Calculated properties

Q: What does rev-vdW-DF2 give for an ordered monolayer of the phosphonic acid C4H11O3P (R-PO(OH)2 → RPO3H* + ½ H2, R = butyl) on bare Co(0001) substrate (3.17 molecules per nm², 1 per cell) (remark: not checked against measurements; uncertain by about 0.2 μB)?
A: The change in the ferromagnetic slab's spin magnetic moment on monolayer formation is 0.0 μB per molecule.